{"formula": "Y2PdAu3Ga4", "sg": "P-4m2", "xc": "DFT (r2SCAN)", "calculated energy gap [eV]": 0.0}
{"formula": "ZrNiRhGa", "sg": "I-4m2", "xc": "DFT (r2SCAN)", "calculated energy gap [eV]": 0.0}
{"formula": "Ba2CuO7Si2", "sg": "No. 15", "xc": "r2SCAN+U", "calculated energy gap [eV]": 2.3}
{"formula": "InK2P2S7", "sg": "No. 12", "xc": "hybrid DFT (HSE06)", "calculated energy gap [eV]": 3.0}
{"formula": "Br2CHoY", "sg": "No. 156", "xc": "hybrid DFT (HSE06)", "remark": "4f levels left out", "calculated energy gap [eV]": 1.5}
{"formula": "MoO8V2", "sg": "No. 8", "xc": "hybrid DFT (HSE06)", "calculated energy gap [eV]": 2.3}
{"formula": "B4C3Ni4Sc3", "sg": "No. 139", "xc": "DFT (r2SCAN)", "calculated energy gap [eV]": 0.0}
{"formula": "GeTe8Ti4", "sg": "No. 160", "xc": "r2SCAN+rVV10", "calculated energy gap [eV]": 0.0}
{"formula": "Br6CrSnTl", "sg": "No. 149", "xc": "hybrid DFT (HSE06)", "calculated energy gap [eV]": 1.9}
{"formula": "C11H6F5NO2", "sg": "P-1", "xc": "hybrid DFT (HSE06)", "calculated energy gap [eV]": 3.5}
{"formula": "CrSiTi", "sg": "No. 129", "xc": "DFT (r2SCAN)", "calculated energy gap [eV]": 0.0}
{"formula": "C8H8Br2CoN2S2", "sg": "No. 15", "xc": "r2SCAN+rVV10", "calculated energy gap [eV]": 1.5}
{"formula": "C6Cs3N6NaRe6S8", "sg": "No. 53", "xc": "hybrid DFT (HSE06)", "calculated energy gap [eV]": 3.0}
{"formula": "AlF6In3", "sg": "No. 225", "xc": "DFT (r2SCAN)", "calculated energy gap [eV]": 2.5}
{"formula": "Co2Na7O6", "sg": "No. 9", "xc": "hybrid DFT (HSE06)", "calculated energy gap [eV]": 2.2}
{"formula": "Al4Ga3SnSr2", "sg": "No. 115", "xc": "DFT (r2SCAN)", "calculated energy gap [eV]": 0.0}
{"formula": "IrK2O12Te3", "sg": "No. 12", "xc": "hybrid DFT (HSE06)", "calculated energy gap [eV]": 1.7}
{"formula": "NaO8S2V", "sg": "No. 12", "xc": "hybrid DFT (HSE06)", "calculated energy gap [eV]": 3.2}
{"formula": "AuSn2As", "sg": "R-3m", "xc": "hybrid DFT (HSE06)", "calculated energy gap [eV]": 0.0}
{"formula": "Cs2O12PdPu3", "sg": "No. 12", "xc": "hybrid DFT (HSE06)", "calculated energy gap [eV]": 0.9}
{"formula": "CoGdO6Te", "sg": "No. 163", "xc": "r2SCAN+U", "calculated energy gap [eV]": 3.2}
{"formula": "Bi2MnO6Ti", "sg": "No. 146", "xc": "hybrid DFT (HSE06)", "calculated energy gap [eV]": 3.2}
{"formula": "Sr2Pt3Al4Si", "sg": "P-4m2", "xc": "DFT (r2SCAN)", "calculated energy gap [eV]": 0.0}
{"formula": "GaSc5Te4", "sg": "No. 87", "xc": "hybrid DFT (HSE06)", "calculated energy gap [eV]": 0.0}
{"formula": "Mn2O4Sn", "sg": "No. 55", "xc": "r2SCAN+U", "calculated energy gap [eV]": 1.1}
{"formula": "Cs2TlRhF6", "sg": "Fm-3m", "xc": "hybrid DFT (HSE06)", "calculated energy gap [eV]": 4.3}
{"formula": "PaPu2S6Tl2", "sg": "No. 12", "xc": "r2SCAN+rVV10", "calculated energy gap [eV]": 0.2}
{"formula": "Ag2C2O6Zn", "sg": "No. 148", "xc": "DFT (r2SCAN)", "calculated energy gap [eV]": 1.8}
{"formula": "CdMg3S4", "sg": "No. 215", "xc": "hybrid DFT (HSE06)", "calculated energy gap [eV]": 3.8}
{"formula": "Ag8S2Se", "sg": "No. 12", "xc": "DFT (r2SCAN)", "calculated energy gap [eV]": 0.0}
{"formula": "Cu2Ga2Sc", "sg": "No. 129", "xc": "DFT (r2SCAN)", "calculated energy gap [eV]": 0.0}
{"formula": "BiRbSSe", "sg": "No. 160", "xc": "hybrid DFT (HSE06)", "calculated energy gap [eV]": 1.9}